With GGA-PBE, we obtain for HfMoCN (#156) (sheared by +4.5% between the [11-20] and [0001] axes) a N(E) within ~0.2 eV of E_F of 0.374 states/eV per atom, a mean carrier speed at the Fermi energy of 3.821 10⁵ m/s, an energy relative to the unstrained structure of 8.233 meV/atom and a σ_shear of 5.340 GPa.

Calculations on TiAl (P-6m2) (+1.6% biaxial strain in the (11-20) plane) with GGA-PBE yield a N(E) within ~0.2 eV of E_F of 1.213 states/eV per atom, a mean carrier speed at the Fermi energy of 2.949 10⁵ m/s, an energy relative to the unstrained structure of 3.087 meV/atom and a mean in-plane stress σ_∥ (positive = tensile) of 2.296 GPa.

Calculations on Ta2W2CN3 (Imm2) (+2.4% uniaxial strain along [100]) with SCAN yield a N(E) within ~0.2 eV of E_F of 0.233 states/eV per atom.

With GGA-PBEsol, we obtain for a two-dimensional crystal of MoPtSe2Te2 a N(E) within ~0.2 eV of E_F of 0.650 states/eV per atom.